[transition-state theory on optB88-vdW//r2SCAN+rVV10] Si-CH₃-terminated amorphous SiO₂ (4.1 groups per nm²), reaction C-H* + RuO4 → C-(RuO4·H)*, 1.45 nm² slab cell, gas phase at 10 Pa (remark: r2SCAN+rVV10 missed its lab check on sticking probabilities; a lower, reacted state exists; may include the release of crowding strain; one patch of a glass that a learned potential made; the slab may have a lower form): Arrhenius activation energy of the reaction from the adsorbed state (250 °C) = 1.30 eV, log10 of the rate constant of the reaction from the adsorbed state in s⁻¹ (250 °C) = -0.9, log10 of the reverse rate constant in s⁻¹ (250 °C) = -2.4, log10 of the forward rate per site in s⁻¹, ignoring the reverse reaction (250 °C) = -6.7